Calculations on intermetallic Sr3Ag (Cmcm) with r2SCAN yield a formation energy of -0.14 eV per atom.
Calculations on intermetallic HfMnCo2 (Fm-3m) with r2SCAN yield a n(Hf 5d) per atom summed over filled states of 3.3, a centre of gravity of the occupied Hf 5d states with respect to the Fermi energy of -2.66 eV, a n(Mn 3d) per atom summed over filled states of 5.6, a centre of gravity of the occupied Mn 3d states with respect to the Fermi energy of -2.47 eV, a n(Co 3d) per atom summed over filled states of 7.9 and a centre of gravity of the occupied Co 3d states with respect to the Fermi energy of -1.96 eV.
Calculations on KZnInF6 (P-31c) with r2SCAN yield a ΔE(VB1–VB2) of 0.00 eV.
Calculations on LiCr5S8 (lithium chromium sulfide) (Cm) with r2SCAN yield an energy above hull (E_hull) of 32 meV atom⁻¹, an energy of cohesion of 4.13 eV per atom and a calculated density of 3.30 g cm⁻³.
Calculations on Fe5Nb(PO4)6 (P1) with r²SCAN+U yield a mean Bader effective charge Q_B of Fe of 1.88 e, a mean Bader effective charge Q_B of Nb of 2.98 e, a mean Bader effective charge Q_B of P of 3.90 e and a mean Bader effective charge Q_B of O of -1.49 e.
With r²SCAN+rVV10, we obtain for TmSCl (Pmmn) an average Bader volume of Tm of 14.2 Å^3, an average Bader volume of S of 29.8 Å^3 and an average Bader volume of Cl of 32.0 Å^3.
With r2SCAN, we obtain for Ti3PtN (titanium platinum nitride) (Pm-3m) a L* (CIELAB colour) of 78, an a* coordinate in CIELAB color space of -1, a CIELAB b* (+ yellow, − blue) of 9 and a chroma (C*_ab) of 9.
Calculations on Tm4Ni2InGe4 (thulium nickel indium germanide) (C2/m) with r2SCAN yield a reflectance (λ = 450 nm) of 47 %, a reflectance (λ = 550 nm) of 51 %, a reflectance (λ = 633 nm) of 51 % and a reflectance (λ = 650 nm) of 51 %.
Calculations on intermetallic Y5Sn3 (I4/mcm) with r2SCAN yield a maximum ρλ over the transport axes of 79.6 ×10⁻¹⁶ Ω m² and a transport spin polarization P_t of -18 %.
Calculations on Pd4CuAs2 (P4/mmm) with r2SCAN yield a real relative permittivity (n² − k²) at 633 nm of -4.6 and an optical dielectric constant (imaginary part, 633 nm) of 15.
With r²SCAN shifted to the HSE06 gap, we obtain for Ag2ZnAuF6 (P-1) a calculated energy difference ΔE (absorption onset minus band gap) of 0.22 eV, a photon energy hν at the 10 per micron onset of direct absorption of 2.51 eV, an absorption coefficient at 589 nm from direct transitions of 0.00 per μm and a theoretical maximum power conversion efficiency of a 0.5 μm thick solar cell from direct absorption of 12.5 %.
Calculations on intermetallic CaLaBi (I4/mmm) with r²SCAN+rVV10 yield a L* (CIELAB colour) of 67, an a* coordinate in CIELAB color space of 2, a CIELAB b* (+ yellow, − blue) of -4 and a chroma (C*_ab) of 5.
Calculations on CsMnP4O12 (P21) with HSE06 yield a calculated minimum direct band gap of 3.59 eV.
With r2SCAN, we obtain for Dy2OsB6 (Pbam) an absorption cross section per unit volume of a small sphere in water from 400 to 700 nm of 9.5 μm²/μm³ and an absorption cross section per unit volume of a small sphere in water from 700 to 1350 nm of 3.2 μm²/μm³.
Calculations on CaAu2Ga5 (Immm) with r2SCAN yield a formation energy of -0.35 eV per atom.
Calculations on Pr2GeI2 (P-3m1) with r²SCAN+rVV10 shifted to the HSE06 gap (remark: 4f levels left out) yield a calculated energy difference ΔE (absorption onset minus band gap) of 0.26 eV, a photon energy hν at the 10 per micron onset of direct absorption of 0.72 eV, an absorption coefficient at 589 nm from direct transitions of 30 per μm and a theoretical maximum power conversion efficiency of a 0.5 μm thick solar cell from direct absorption of 9.5 %.
Calculations on Hf3Ni7As4 (hafnium nickel arsenide) (C2/m) with HSE06 yield a calculated band gap E_g of 0.00 eV.
With r²SCAN+rVV10, we obtain for magnesium indium selenide (P-42m) a nearest-neighbour Mg–Se distance of 2.57 Å and a nearest-neighbour In–Se distance of 2.60 Å.
Calculations on Na3Li3Cr2F12 garnet with r²SCAN+U yield a Li NQCC (absolute value) of 0.019 MHz, a highest Li NQR frequency of 0.010 MHz, a principal component of the electric field gradient at the chromium site of -0.73 ×10²¹ V/m², an asymmetry parameter of the electric field gradient at Cr of 0.00, a Cr NQCC (absolute value) of 2.65 MHz and a highest Cr NQR frequency of 1.33 MHz.
Calculations on NaLi2AgS2 (sodium lithium silver sulfide) (Ibam) with r2SCAN yield a ΔE(VB1–VB2) of 0.28 eV.
Calculations on CsAg(NO3)2 (C2/m) with r2SCAN yield an atomic volume of 15.7 Å³/atom.
Calculations on CsCaNpBr6 (cesium calcium neptunium bromide) (P-31c) with r²SCAN+rVV10 yield an on-site magnetic moment m_Np of 3.76 Bohr magnetons.
With r2SCAN, we obtain for double perovskite Sr2TmRuO6 a shear elastic modulus of 78.0 GPa, a modulus of elasticity in tension of 201 GPa, a Poisson's ratio (μ) of 0.29, a calculated density of 6.71 g cm⁻³, a bulk modulus of 157 GPa and a universal anisotropy index (5G_V/G_R + K_V/K_R − 6) of 0.24.
With r2SCAN, we obtain for La3Ir7Ga2 (R-3m) a B_0 of 186 GPa.
With r²SCAN+U, we obtain for Ba2InWO6 (barium indium tungsten oxide) (I4/mmm) a n(W 5d) per atom summed over filled states of 3.2, a tungsten 5d band centre (filled states only, valence band top at zero) of -5.29 eV, a n(O 2p) per atom summed over filled states of 5.0 and an oxygen 2p band centre (filled states only, valence band top at zero) of -4.11 eV.
With r2SCAN, we obtain for intermetallic Nb2AuAl3 (P63/mmc) a Fermi-level DOS projected onto Nb 4d orbitals (per eV per Nb atom) of 0.59, a Fermi-level DOS projected onto Au 5d orbitals (per eV per Au atom) of 0.078 and a Fermi-level DOS projected onto Al 3p orbitals (per eV per Al atom) of 0.096.
Calculations on intermetallic Pt2Ag2Au3 (C2/m) with r2SCAN yield an average Bader volume of Pt of 17.1 Å^3, an average Bader volume of Ag of 14.9 Å^3 and an average Bader volume of Au of 17.7 Å^3.
Calculations on intermetallic V2ZnAl (P4/mmm) with r2SCAN yield an average Bader volume of V of 13.1 Å^3, an average Bader volume of Zn of 16.0 Å^3 and an average Bader volume of Al of 14.9 Å^3.
Calculations on Fe2Pd3Pt4 (C2/m) with r2SCAN yield a Fe spin moment magnitude (with SOC) of 3.51 Bohr magnetons, a Pd spin moment magnitude (with SOC) of 0.24 Bohr magnetons, a Pt spin moment magnitude (with SOC) of 0.33 Bohr magnetons and a net spin moment with SOC of 8.77 μB per formula unit.
With r2SCAN, we obtain for CuGa3P2Se2 (P-4m2) a principal component of the electric field gradient at the selenium site of -20.2 ×10²¹ V/m² and an asymmetry parameter of the electric field gradient at Se of 0.57.
Calculations on CsDy2CuS4 (cesium dysprosium copper sulfide) (Cmcm) with r2SCAN yield a ΔE(VB1–VB2) of 0.00 eV.
With r2SCAN, we obtain for Y6PN2S3 (C2/m) an imaginary part of the dielectric constant due to interband transitions at 3 eV of 2.8 and an imaginary part of the dielectric constant due to interband transitions at 5 eV of 6.0.